1. NbPtSi on ZnO(000-1): r2SCAN meta-GGA interfacial energy γ 1.44 J m-2
2. YTe/GaN(000-1): r2SCAN meta-GGA interfacial energy γ 0.14 J m-2
3. HfSi2 on Si(111), with segregated Se: r2SCAN meta-GGA interfacial energy γ 0.96 J m-2
4. VNi2Ga on InGaP2(001): r2SCAN meta-GGA interfacial energy γ 0.00 J m-2